First-principles data

compound	symmetry	functional	bulk modulus [GPa]
hexagonal Ti-Ir-Ni-Al compound Ti3Ir2NiAl3	No. 189	BEEF-vdW	168
trigonal barium bismuth oxide BaBi2O6	No. 162	SevenNet-0 (machine-learned potential)	57